DFT results

Formula & Symmetry & Functional & Remark & Result \\
\hline
Pb24ZrTi7O40 & P1 & r²SCANh & - & theoretical band-gap energy (incl. SOC) 3.45 eV; ρ 7.65 g/cc; E$_{compound}$ − E$_{competing}$ phases 48 meV/atom \\
monoclinic gadolinium disilicate (Gd$_2$Si$_2$O$_7$) & No. 14 & DFT-r2SCAN & the magnetic order is undecided & net magnetization 0.00 μB per atom \\